{"formula": "tetragonal PtRu", "sg": "P4/mmm", "xc": "LAK", "electronic DOS in a window of about ±0.4 eV centered on the Fermi energy [states/eV per atom]": 1.377, "enthalpy of mixing ΔH_mix with respect to pure Fm-3m platinum and Fm-3m ruthenium [meV/atom]": 2.062}
{"formula": "rhombohedral InGa3S6", "sg": "R3", "xc": "r²SCAN", "formation energy [eV atom⁻¹]": -0.67}
{"formula": "trigonal Nb2SSe3", "sg": "P3m1", "xc": "vdW-DF-C09", "remark": "doubtful: it includes the strain energy of another functional's geometry", "formation energy [eV atom⁻¹]": -1.00}
{"formula": "Cs2Bi2O5", "sg": "P1", "case": "-1.5% uniaxial strain along [100]", "xc": "BEEF-vdW", "ΔE vs. the undeformed cell [meV/atom]": 0.912, "longitudinal stress in uniaxial tension (+) or compression (−) [GPa]": -0.851}
{"formula": "Hg5ZnSe2Te4", "sg": "P3m1", "xc": "GGA-PBEsol", "remark": "doubtful: two programs disagree under PBEsol", "volume [Å³ per atom]": 31.5}
{"formula": "monoclinic Mg6SSe2Te3", "sg": "Pm", "case": "(100) in-plane biaxial strain of +2.4%, no out-of-plane cell relaxation", "xc": "HSE", "calculated Eg (direct) [eV]": 2.756}
{"formula": "monoclinic Zr5Hf3S4", "sg": "Cm", "xc": "HSE", "formation energy [eV atom⁻¹]": -1.21}
{"formula": "triclinic CuCs3F6", "sg": "P-1", "case": "at a pressure of 4 GPa", "xc": "LDA", "maximum atom-resolved spin moment [μ_B]": 1.050}